First-principles data

EAM (force field) gives Ag3Cu2 in P4/nmm, No. 129 (remark: without LO-TO splitting) a maximum zone-center phonon frequency (no LO-TO splitting) of 225 cm-1.

MACE-MPA-0 (machine-learned potential) predicts that Hf4O in Fdd2, No. 43 (remark: without LO-TO splitting) has a maximum zone-center phonon frequency (no LO-TO splitting) of 393 cm-1.